DFT results

Pm-3m HoHg(110) contact on P21/m ZrSe3(001) | r2SCAN+rVV10 with HSE06 band edges (remark: this method failed a lab check: a barrier's change between two metals on one substrate; 4f levels left out) | Schottky barrier height for electrons: -0.0299 eV | Schottky barrier height for holes: 0.977 eV